Computed values

When TaNbO₅ (tantalum niobium oxide) (Pm, #6) (uniaxially strained by -0.75% along [001]) is calculated with CHGNet 0.3.0+D3(BJ) (machine-learned potential) (remark: doubtful), the strain energy per atom is 0.294 meV per atom and the uniaxial tensile stress (negative in compression) is -0.852 GPa.
We ran DFT-PBEsol on In2GaAlSe6 (P-6m2) and found that its cell volume per atom is 24.3 Å^3/atom.